## quartz-type germanium oxide, titanium on the germanium site, total magnetic moment 1 μB for q = +1 and 0 μB for q = 0
HISS results
remark: the same atoms are lower as another defect
mass-weighted displacement ΔQ between the charge states (+1/0): 2.67 amu^½ Å
largest displacement of an atom between the charge states (+1/0): 0.19 Å

## HZO in Pc, monoclinic, yttrium on the zirconium site adjacent to the hydrogen interstitial, total magnetic moment 1 μB for q = -1 and 0 μB for q = -2, metastable configuration at q = -1
DD-r2SCAN results
remark: one charge is never the lowest (negative U)
mass-weighted displacement ΔQ between the charge states (-1/-2): 5.07 amu^½ Å
largest displacement of an atom between the charge states (-1/-2): 0.56 Å